When Ni8InB15O32 [P1] is calculated with r2SCAN+U, the net spin moment is 0.00 Bohr magnetons per atom.

When a hexagonal SrIn₂P₂(101̄0) slab [No. 194] is calculated with r²SCAN, the surface energy γ is 0.71 J/m^2.

When monoclinic Ni₁₃Al₄Sb₂Si₂O₂₈ [No. 12] is calculated with r2SCAN+U, the enthalpy of formation is -1.94 eV per atom.

When a hexagonal TmNi₃Ga₂(202̄1) slab [No. 191] (spin polarization neglected) is calculated with r²SCAN, the work function Φ is 4.40 eV.

We ran r²SCAN on a neutral missing Fe atom (v_Fe) in tetragonal Fe₃Pt₄Ga [No. 123] and found that its ΔM_tot per vacancy is -3.06 Bohr magnetons.

When a monoclinic AgZnGaTe₃(010) slab [No. 9] (against: TiO2) is calculated with r2SCAN+rVV10, the E_vac − E_VBM (semilocal DFT) is 4.96 eV and the E_vac − E_CBM (semilocal DFT) is 4.31 eV.

When a rhombohedral Mg₃Al₂Se₆(022̄1) slab [No. 146] is calculated with r2SCAN+rVV10, the surface energy γ is 0.63 J/m^2.

We ran r²SCAN on a monoclinic Pt₂Bi₃Sb(100) slab [No. 4] and found that its surface energy γ is 0.59 J/m^2.

We ran r2SCAN, for its lowest face on hexagonal ErNiP [No. 194] and found that its surface energy γ is 1.51 J/m^2 and its work function is 3.67 eV.

When the (112) surface of Pr2Co2Al [Immm] is calculated with r²SCAN, the surface energy γ is 1.06 J/m^2.

When an orthorhombic NaMoN₂(010) slab [No. 61] is calculated with r²SCAN, the work function Φ is 3.31 eV.

When hexagonal Nb₂Be₃Al [No. 194] is calculated with r²SCAN, the net spin moment is 0.00 Bohr magnetons per atom.

When a hexagonal Y₃Tl(0001) slab [No. 194] is calculated with r²SCAN, the surface energy γ is 0.96 J/m^2.

We ran r²SCAN on monoclinic CuGe₂P₃ [No. 9] and found that its calculated density is 4.37 g cm⁻³, its energy above the convex hull of competing phases is -37 meV atom⁻¹ and its energy of cohesion is 3.78 eV per atom. Experiment gives CuGe2P3 (phase not stated) a density of 4.318 g/cm³.

When an orthorhombic BaCu₃O₄(001) slab [No. 65] is calculated with r²SCAN (remark: on (001), nearest to Cu and O), the r2SCAN activation energy for dissociation of adsorbed H₂ is 0.94 eV, the energy barrier for dissociating gaseous H₂ on the surface (r²SCAN) is 0.86 eV and the transition-state (TS) energy for H₂ splitting at the r2SCAN level is 0.86 eV.

When an orthorhombic Bi₂MgO₅(101) slab [No. 61] is calculated with r²SCAN, the surface energy γ is 0.82 J/m^2.